{"compound": "SrCaBi2B2S8", "space_group": "Cm", "method": "PET-OMAD-S (machine-learned potential)", "remark": "doubtful: it relaxed to a cell whose proportions differ from the given one's by over 8%", "transverse acoustic velocity v_T in polycrystalline form [km s⁻¹]": 1.739, "Debye characteristic temperature from elastic data [K]": 204.1}
{"compound": "Y6InGa2P3", "space_group": "No. 12", "method": "PET-OMat-S (machine-learned potential)", "transverse acoustic velocity v_T in polycrystalline form [km s⁻¹]": 2.808, "Debye characteristic temperature from elastic data [K]": 316.9}